compound	symmetry	theory	average volume per atom [Å³/atom]
HfNi6Sb	P4/mmm	SevenNet-l3i5 (machine-learned potential)	12.9